compound; symmetry; system; method; remark; Δγ per 1% of sites (dilute random solution estimate) [mJ/m²]
Ag; Fm-3m; Au solute atom at an Ag lattice site, coherent TB on (111),; r²SCAN (VASP); "this method missed its lab check; no larger than its uncertainty"; 0.0